Simulation summary

| formula | symmetry | system | functional | remark | electron effective mass m* [m₀] |
|---|---|---|---|---|---|
| Be2HgZn2Se5 | R3m, No. 160 | - | GGA-PBEsol | - | 0.11 |
| Pb3Zn2S5 | I4/mmm, No. 139 | - | LDA | doubtful: the gap is so narrow that the bands may be inverted | 0.22 |
| Fr2TeCl6 | Fm-3m, No. 225 | - | r²SCAN | - | 0.71 |
| In6WO12 | R-3 | +2.4% uniaxial strain along [0001] | GGA-PBEsol | - | 0.23 |
| Ga4TeS3 | Pm, No. 6 | shear strain of +3.38% between the [100] and [010] directions | HSE06+D3 | - | 0.23 |
| In4SiS4 | Cc | - | GGA-PBEsol | doubtful | 0.24 |
| BaCaBiBr | R-3m | -4.5% uniaxial strain along [1-100], other dimensions held | GGA-PBEsol | doubtful | 0.66 |
| ZrTi3O8 | Pm, No. 6 | - | SG4 | - | 3.64 |